DFT results

Q: What does PET-OMat-S (machine-learned potential) give for Cu5Zn2 [R-3m]?
A: The formation energy is -0.03 eV/atom.